Computed values

Calculations on Mg2Sn2P3As (space group C2) ((001)-plane biaxial strain: +1.5%) with PBEsol yield a volume of 25.9 Å³ per atom.

With r²SCAN+D3(BJ), we obtain for Sn4TiS4Se6 (space group P3m1) (under an applied pressure of 1 GPa) a volume of 23.4 Å³ per atom.